Simulation summary

Task: estimate the r²SCAN result for an extra In atom in amorphous Y2O3 (charge +2, mean over cells' lowest sites) (remark: this method missed its lab check; a learned potential made the glass).
Answer: nearest-neighbor distance of In 2.18 Å

Task: estimate the r²SCAN result for an additional indium atom in the amorphous La2Si2O7 matrix (charge +3, mean over cells' lowest sites) (remark: this method missed its lab check; a learned potential made the glass).
Answer: nearest-neighbor distance of In 2.04 Å